Computed values

Calculations on the A step (close-packed, with a square microfacet) on the (111) surface of Pt (space group Fm-3m) (unreconstructed, one layer high, from the vicinal (223) surface with terraces 11.2 Å wide) with RPBE on rescaled PBEsol geometries (remark: such dipoles came out smaller than the few measured ones) yield a step dipole moment per repeat unit (positive when it reduces the work function) of 0.084 D.